DFT results

Within an optimally tuned hybrid (PBE-based), chromatite (CrCaO$_4$) is found to have a min. direct gap minus E$_g$ (optimally tuned hybrid DFT) of 0.00 eV, a tuned short-range exact-exchange mixing parameter of 21.3 % and a quadratic spread of the Wannier function used to tune the functional of 1.06 Å².

WLaBO$_6$ (space group P2$_1$, monoclinic) was studied in an optimally tuned hybrid (PBE-based, with a spin-orbit correction), where its min. direct gap minus E$_g$ (optimally tuned hybrid DFT) equals 0.33 eV.

Within an optimally tuned hybrid (PBE-based, with a spin-orbit correction), AgCSO$_3$F$_3$ (space group R$\bar{3}$, rhombohedral) is found to have a min. direct gap minus E$_g$ (optimally tuned hybrid DFT) of 0.61 eV.

ordered BeGeAs$_{1.5}$P$_{0.5}$ (space group C2, monoclinic) was studied in an optimally tuned hybrid (PBE-based, with a spin-orbit correction), where its min. direct gap minus E$_g$ (optimally tuned hybrid DFT) equals 0.39 eV.

rock-salt ZnO (space group Fm$\bar{3}$m, cubic) was studied in an optimally tuned hybrid (PBE-based, with a spin-orbit correction), where its min. direct gap minus E$_g$ (optimally tuned hybrid DFT) equals 1.21 eV.

ZrAg$_2$Cs$_2$Te$_4$ (space group C222, orthorhombic) was studied in an optimally tuned hybrid (PBE-based, with a spin-orbit correction), where its min. direct gap minus E$_g$ (optimally tuned hybrid DFT) equals 0.36 eV.

Ag2BeSnTe4 (space group I-4) was studied in an optimally tuned hybrid (PBE-based, with a spin-orbit correction), where its min. direct gap minus E$_g$ (optimally tuned hybrid DFT) equals 0.08 eV.

Within an optimally tuned hybrid (PBE-based, with a spin-orbit correction), Cs2Te4O9 (space group I-42d) is found to have a min. direct gap minus E$_g$ (optimally tuned hybrid DFT) of 0.00 eV.

Within an optimally tuned hybrid (PBE-based, with a spin-orbit correction), Ta$_2$P$_4$O$_{15}$ (space group P2$_1$, monoclinic) is found to have a min. direct gap minus E$_g$ (optimally tuned hybrid DFT) of 0.02 eV.

AgMg2GaS4 (space group I-42m) was studied in an optimally tuned hybrid (PBE-based, with a spin-orbit correction), where its min. direct gap minus E$_g$ (optimally tuned hybrid DFT) equals 0.06 eV.

ZnKSb (space group P6$_3$/mmc, hexagonal) was studied in an optimally tuned hybrid (PBE-based, with a spin-orbit correction), where its min. direct gap minus E$_g$ (optimally tuned hybrid DFT) equals 0.00 eV.

Within an optimally tuned hybrid (PBE-based, with a spin-orbit correction), CuBa$_2$O$_2$Cl (space group R$\bar{3}$m, rhombohedral) is found to have a min. direct gap minus E$_g$ (optimally tuned hybrid DFT) of 0.00 eV.